DFT results

With rVV10, we obtain for monoclinic HfZrSnS₂Te₃Se (space group #8) a density of electronic states g(E) within roughly 0.4 eV on either side of the Fermi level of 0.374 states/eV per atom, a Hill-averaged shear modulus GH of 10.21 GPa, a Hill-averaged Young's modulus of 26.94 GPa, an ω_max(Γ) of the simulation cell of 307.8 cm^-1, an energy relative to the composition-weighted average of HfZr₂S₂Te₃Se and HfSn₂S₂Te₃Se in their P1 forms of -19.58 meV per atom and a Poisson's ratio from the Hill-averaged bulk and shear moduli of 0.319.
With WC, we obtain for V_{Nb}⁰ in orthorhombic Y₃NbO₇ (space group #20) (44-atom simulation cell) a total spin moment ms of the cell of 5 μB and a largest local magnetic moment (spin contribution) of 0.861 μB.
Calculations on a free-standing 2D crystal of orthorhombic ZrGeSeTe₃ (space group #36) (N = 2 layers) with LDA yield an E_vac − E_CBM of 4.28 eV.
Calculations on monoclinic Y₇ScO₁₂ (space group #6) with LAK yield an electron effective mass of 0.81 mₑ.
Calculations on rhombohedral Sb₂S₂Te (space group #160) with r2SCAN+D3(BJ) yield a length of lattice vector a of 4.019 Å, a lattice parameter c of 28.66 Å, a theoretical density of 5.408 g/cm^3, an average nearest-neighbor distance ⟨dNN⟩ of 2.823 Å and an average interlayer distance d of 9.552 Å.
With HSE03, we obtain for the (10-10) surface of rhombohedral Ta₃Nb₃Pt₂ (space group #155) (slab thickness = 4.2 Å) a computed E_gap of 0.00 eV.
With PBEsol, we obtain for the (10-10) surface of hexagonal Ti₃Co₂Ga₃ (space group #189) (slab thickness = 22.8 Å) a surface energy per unit area of 2.51 J/m^2.
Calculations on the (100) surface of orthorhombic LaZn₂GaAl (space group #44) (slab thickness = 10.5 Å) with r2SCAN+SOC yield a density of electronic states g(E) within roughly 0.2 eV on either side of the Fermi level of 0.520 states/eV per atom.